otherwise clean Si(001)-2×1, strained by −1.5% in its plane, reaction SiH2Cl* → SiH2* + Cl* (decomposition of an adsorbed fragment; the group's Cl moves to a surface Si atom that is three or more bonds from its site, and its Si atom bonds to a surface Si atom that is two bonds from its site) at the two atoms of one dimer (Si-SiH2Cl and Si-Cl), 2.29 nm² cell | transition-state theory on r2SCAN+rVV10 (remark: this method missed its lab check on barriers; a state with two lone dangling bonds may have a lower, spin-polarized form; the reference surface relaxed to a lower form) | log10(k/s⁻¹) at 400 °C: 8.2 | log10(k/s⁻¹) at 600 °C: 9.0
Ge(111), with one H on each top Ge atom, reaction Ge-H* + TiCl4 → Ge-TiCl3* + HCl (ligand exchange on a hydrogen-ended surface), 1.25 nm² cell | transition-state theory on r2SCAN+rVV10 (remark: not checked against measurements) | base-10 logarithm of the rate constant (s⁻¹) at 300 °C, with the adsorbed state as the initial state: -1.3 | base-10 logarithm of the rate constant (s⁻¹) at 400 °C, with the adsorbed state as the initial state: 0.7
α-cristobalite SiO$_{2}$(101) with 4.9 NH$_{2}$ per nm², etch step (*O)2Si(OH)2 + H2O(g) + H2O(g) → (*O)Si(OH)3 + *OH + H2O(g) (H2O breaking the Si-O back bond, with a second H2O as the proton's relay; once the site has reacted with 1 H2O), 1.63 nm² cell | transition-state theory on RPBE//r2SCAN+rVV10 (remark: r2SCAN+rVV10 missed its lab check on barriers; a higher saddle may lie on the way; a lower path may exist; the surface is metastable, as it has a lower form) | log10 of the forward rate constant (s⁻¹) at 25 °C, starting from the adsorbed reactant: -10.8
hydroxylated rutile SnO$_{2}$(110) (4.7 terminal OH nm⁻², 4.7 bridging OH nm⁻²), reaction O-InEt2* + H2O → O-InEt(OH)* + C2H6 (co-reactant's ligand exchange; following O-H* + InEt3 → O-InEt2* + C2H6; the grafted In is bonded to one O and one OH of the surface), 1.29 nm² cell | transition-state theory on rev-vdW-DF2//r2SCAN+rVV10 (remark: r2SCAN+rVV10 missed its lab check on barriers; a higher saddle may lie on the way; sensitive to the slab's thickness) | base-10 logarithm of the rate constant (s⁻¹) at 300 °C, with the adsorbed state as the initial state: 5.5 | base-10 logarithm of the rate constant (s⁻¹) at 400 °C, with the adsorbed state as the initial state: 6.6
(0001) surface of β-Si$_{3}$N$_{4}$ covered with NH$_{2}$ (6.0 nm⁻²) and NH (6.0 nm⁻²), reaction N-Ta(NMe2)4* + NH3 + NH3 → N-Ta(NH2)(NMe2)3* + HNMe2 + NH3 (co-reactant's ligand exchange; following N-H* + Ta(NMe2)5 → N-Ta(NMe2)4* + HNMe2; the grafted Ta is bonded to one NH of the surface), 1.50 nm² cell | transition-state theory on r2SCAN+rVV10 (remark: this method missed its lab check on barriers) | log_10 k(100 °C) for barrier crossing by the adsorbed reactant (k in s⁻¹): -0.7 | log_10 k(200 °C) for barrier crossing by the adsorbed reactant (k in s⁻¹): 1.5 | log_10 k(300 °C) for barrier crossing by the adsorbed reactant (k in s⁻¹): 2.9 | log_10 k(400 °C) for barrier crossing by the adsorbed reactant (k in s⁻¹): 3.9
hydrogen-passivated silicon (110) surface outside the reaction site, reaction Cl* + H* → HCl(g) (recombinative desorption) at two top atoms that face each other across a trough (Si-Cl and Ge-H), 1.25 nm² cell | transition-state theory on rev-vdW-DF2//r2SCAN+rVV10 (remark: r2SCAN+rVV10 missed its lab check on barriers; the products lie above the transition state) | log10(k/s⁻¹) at 400 °C: -4.0 | log10(k/s⁻¹) at 600 °C: 0.2 | log10(k/s⁻¹) at 800 °C: 2.8 | log10(k/s⁻¹) at 1000 °C: 4.6
unpassivated monoclinic HfO$_{2}$($\bar{1}$11) surface, reaction WF6 → WF5* + F* (dissociative adsorption), 1.31 nm² cell | transition-state theory on rev-vdW-DF2//r2SCAN+rVV10 (remark: r2SCAN+rVV10 missed its lab check on barriers) | base-10 logarithm of the rate constant (s⁻¹) at 100 °C, with the adsorbed state as the initial state: 9.4 | base-10 logarithm of the rate constant (s⁻¹) at 200 °C, with the adsorbed state as the initial state: 10.1 | base-10 logarithm of the rate constant (s⁻¹) at 300 °C, with the adsorbed state as the initial state: 10.6 | base-10 logarithm of the rate constant (s⁻¹) at 400 °C, with the adsorbed state as the initial state: 10.9
bare α-Al2O3(0001), reaction SiH3* → SiH2* + H* (further dissociation; following SiH3(NiPr2) → SiH3* + NiPr2*; the grafted Si is bonded to one O of the surface), 1.37 nm² cell | transition-state theory on ωB97M-V//r2SCAN+rVV10 (remark: not checked against measurements) | log10(k/s⁻¹) at 100 °C: 7.2 | log10(k/s⁻¹) at 200 °C: 8.3 | log10(k/s⁻¹) at 300 °C: 8.9 | log10(k/s⁻¹) at 400 °C: 9.4